Simulation summary

Calculations on BaPbZr2O6 (Pmm2) with GGA-PBEsol yield a lowest zone-center optical phonon frequency (negative if imaginary) of 44.14 cm^-1, an orientationally averaged electronic relative permittivity ε_r,∞ of 5.470 and a direction-averaged n(0) of 2.339. Calculations on NiSi2 (Fm-3m) (-1% uniaxial strain along [001]) with PET-OMAD-S (machine-learned potential) yield a lowest zone-center optical phonon frequency (negative if imaginary) of 312.1 cm^-1. With GGA-PBE, we obtain for intermetallic CoAgSn8 (C222) a lowest zone-center optical phonon frequency (negative if imaginary) of 42.76 cm^-1. With GGA-PBEsol, we obtain for AgAlO2 (P63/mmc) (+3% biaxial strain in the (0001) plane) a lowest zone-center optical phonon frequency (negative if imaginary) of 54.14 cm^-1, an orientationally averaged electronic relative permittivity ε_r,∞ of 5.781, a direction-averaged n(0) of 2.404 and a n_e − n_o of -0.168.